{"compound": "SiH3N(C(CH3)(NCH3))(CH3) adsorbed on Co/Si-terminated CoSi2(110)", "method": "rev-vdW-DF2", "remark": "some starts fell apart, so it may be short-lived", "ΔE_ZPE,ads [eV]": 0.06, "net atoms-in-molecules (AIM) charge of the adsorbate [e]": -0.14, "ΔWF on adsorption, 1.21 nm² per adsorbate [eV]": -1.60, "wavenumber of the stiffest harmonic adsorbate mode [cm-1]": 3081}
{"compound": "ZrBr3 adsorbed on Al-terminated D023-ZrAl3(110)", "method": "rev-vdW-DF2", "ΔE_ZPE,ads [eV]": 0.02, "net atoms-in-molecules (AIM) charge of the adsorbate [e]": -0.71, "ΔWF on adsorption, 1.47 nm² per adsorbate [eV]": 0.17, "wavenumber of the stiffest harmonic adsorbate mode [cm-1]": 239}
{"compound": "CH3OH adsorbed on Al-terminated Ni2Al3(10-11)", "method": "rev-vdW-DF2", "ΔE_ZPE,ads [eV]": 0.04, "net atoms-in-molecules (AIM) charge of the adsorbate [e]": -0.16, "ΔWF on adsorption, 1.21 nm² per adsorbate [eV]": -0.56, "wavenumber of the stiffest harmonic adsorbate mode [cm-1]": 3265}
{"compound": "Rh(EtCp)(cod) adsorbed on Rh(100)", "system": "cod: 1,5-cyclooctadiene", "method": "rev-vdW-DF2", "remark": "an adsorbed state has a lower form, perhaps behind a barrier", "ΔE_ZPE,ads [eV]": -0.12, "net atoms-in-molecules (AIM) charge of the adsorbate [e]": 0.12, "ΔWF on adsorption, 1.82 nm² per adsorbate [eV]": -1.36, "wavenumber of the stiffest harmonic adsorbate mode [cm-1]": 3074}